At the r2SCAN+rVV10 level, the reaction Sn (second layer) + Si (top layer) → Sn (top layer) + Si (second layer) (direct exchange between the top two layers; the two bonded atoms swap places directly, with no adatom or vacancy to help) on H-covered Si(001)-2×1, strained by −1.5% in its plane (2.29 nm² simulation cell) shows a zero-point correction to the activation barrier of -0.08 eV and a change in the calculated reaction energy on including ZPE of -0.03 eV. According to rev-vdW-DF2, the reaction Al(C2H5)3* → Al(C2H5)2* + C2H5* on Al/Ni-terminated NiAl(110) precovered with 6.4 CO per nm² (periodic surface cell of 0.94 square nanometres) (remark: this method missed its lab check on clean surfaces' barriers; the saddle has no imaginary mode on a rigid slab; it binds differently on the clean surface) has a ΔETS relative to the clean surface (gas-phase reference for both) of 0.48 eV.